Calculated properties

Within HSE06@PBE, W₄Se₇Te (Cm, No. 8) (+2.4% (100) biaxial strain, out-of-plane dimension fixed) is found to have a calculated electronic band gap of 1.23 eV.
Within GGA-PBE, 2H-AlN (uniaxial [112̄0] strain of +1%) is found to have a calculated electronic band gap of 4.11 eV. In the lab, unstrained AlN (hexagonal, P63mc) shows a band gap of 6.28 eV (0 K).
A sheet of WTe2 was studied in HSE03, where its calculated electronic band gap equals 1.35 eV.
Sr₂OCl₂ (Cmmm, No. 65) (at 3 GPa) was studied in GGA-PBE, where its calculated electronic band gap equals 3.42 eV.